DFT results

We ran DFT-PBE on AlBN₂(112̄0) (space group P3m1, no. 156) (5.7 Å thick film) and found that its surface energy per unit area is -0.01 J m-2. When Te(100) (space group Cmmm, no. 65) (6.8 Å thick film) is calculated with PET-OMAD-S (machine-learned potential), the surface energy per unit area is 0.20 J m-2. We ran DFT-PBE on fcc Rh(001) (17.2 Å thick film) and found that its surface energy per unit area is 2.36 J m-2. When pyrite-type PdSb₂(111) (11.2 Å thick film) is calculated with WC (remark: doubtful: it includes the strain energy of another functional's geometry), the surface energy per unit area is 1.00 J m-2. We ran DFT (LDA) on the (100) surface of AlSb (space group I-4m2) (10.9 Å film) (remark: doubtful: it includes the strain energy of another functional's geometry) and found that its surface energy per unit area is 0.59 J m-2. When Mo₃CrC₂N₂(112̄0) (space group P6̄m2, no. 187) (5.6 Å thick film) is calculated with DFT-r2SCAN (remark: doubtful: it includes the strain energy of another functional's geometry), the surface energy per unit area is 2.87 J m-2. When the (100) surface of IrCoGeSi (space group P21) (4.6 Å film) is calculated with optB88-vdW (remark: doubtful: it includes the strain energy of another functional's geometry), the surface energy per unit area is 1.35 J m-2. When rock-salt HfN(001) (space group Fm3̄m, no. 225) (18.2 Å thick film) is calculated with DFT-PBEsol (remark: doubtful: it includes the strain energy of another functional's geometry), the surface energy per unit area is 1.77 J m-2. We ran DFT-PBE on Ti₂FeS₄(001) (space group C2/m, no. 12) (10.1 Å thick film) (remark: doubtful: it includes the strain energy of another functional's geometry) and found that its surface energy per unit area is 1.53 J m-2. When Ga₂InAu₂(0001) (space group P6₃/mmc, no. 194) (19.7 Å thick film) is calculated with DFT-r2SCAN (remark: doubtful: it includes the strain energy of another functional's geometry), the surface energy per unit area is 0.77 J m-2. When the (11-20) surface of Hg2SSe (space group P3m1) (10.6 Å film) is calculated with PET-OMAD-S (machine-learned potential), the surface energy per unit area is 0.17 J m-2. When ZnMg(100) (space group Pmmn, no. 59) (7.8 Å thick film) is calculated with PET-OMat-S (machine-learned potential), the surface energy per unit area is 0.64 J m-2.